According to DFT (r2SCAN), orthorhombic SrZn5Ga7 (Imm2, No. 44) has a real part ε1 of the complex permittivity for 633 nm light of -31 and a dielectric loss factor ε″ at 633 nm wavelength of 27.